Calculated properties

Formula, Case, Functional, Remark, Mean bond distance from surface O to its 3 nearest-neighbor cations [Å], Average Bader charge of 3-fold coordinated surface O [e], Mean bond distance from surface O to its 4 nearest-neighbor cations [Å], Average Bader charge of 4-fold coordinated surface O [e]
unsupported (11-20)-oriented slab of 12 cation layers from the P-3m1 hexagonal polymorph of La2O3, "3.9 x 3.9 x 6.1 Å reference cell for hkl, uncovered surfaces", r2SCAN+rVV10, not checked against measurements, 2.36, -1.37, 2.50, -1.40